Calculated properties

Q: What does PBEsol + Kubo-Greenwood give for anti-site disordering in Al₃Ti (space group I4/mmm) (D022 phase, LRO parameter η = 0.50, with 1 fully ordered and 0 fully disordered, no thermal vibrations, isotropic average) (remark: not checked against measurements; a cell changed shape, which a film might not allow)?
A: The ρ0 is 145 uOhm cm.

Q: What does r2SCAN meta-GGA give for one Cl atom captured by the Zr monovacancy in ZrN (space group Fm3̄m) (Cl adjacent to 6 N and 4 Zr)?
A: The shortest chlorine-nitrogen distance is 2.34 Å, the shortest chlorine-zirconium distance is 2.75 Å and the Cl–vacancy distance (vacancy on the nearest ideal Zr site) is 0.50 Å.

Task: estimate the transition-state theory on HSE06-D3(BJ)//r2SCAN+rVV10 result for the etch step (*O)SiF3 + HF(g) + H2O(g) → *OH + H2O(g) + SiF4(g) (HF breaking the last Si-O back bond, with H2O as the proton's relay; once the site has reacted with 2 HF) on amorphous SiO₂ surface with an OH density of 4.1 nm⁻² (Si site with initial d(Si–F) = 1.57, 1.57, 1.57 Å and d(Si–O) = 1.59 Å, 1.45 nm² supercell) (remark: r2SCAN+rVV10 missed its lab check on barriers; one patch of a glass that a learned potential made; one site of one small amorphous model; the products lie above the transition state; the surface is metastable, as it has a lower form).
Answer: log10 of the rate constant (s⁻¹) from the adsorbed state at 25 °C 2.3, log10 of the rate constant (s⁻¹) from the adsorbed state at 250 °C 6.8 and log10 of the rate constant (s⁻¹) from the adsorbed state at 600 °C 9.3

Q: What does LAK on r2SCAN geometries give for a Ga atom (bonded to 4 O at 1.83 to 1.88 Å) in amorphous In-Ga-Zn oxide (In:Ga:Zn = 10:1:1) (defect-free, quenched sample 4) (remark: such values missed their lab check; a learned potential made the glass)?
A: The ⁷¹Ga quadrupolar coupling constant C_Q is -9.6 MHz.